Calculated properties

An O atom (bonded to 3 In and 1 Zn; 2.95 Å from the defect) at interstitial H (charge -1; as a hydroxyl; nearest metals Zn at 2.5 Å, Ga at 2.7 Å, Ga at 2.8 Å, Zn at 2.8 Å and In at 2.9 Å) in amorphous InGaZnO<sub>4</sub> quenched at 3 K/ps was studied in r2SCAN (remark: such values missed their lab check; a learned potential made the glass; metals trap two of the electrons, and in HSE06 such forms are almost never as stable as charge +1; the sign means little, as η is near 1), where its ¹⁷O NMR quadrupolar coupling parameter C_Q equals 1.39 MHz and its η<sub>Q</sub> equals 1.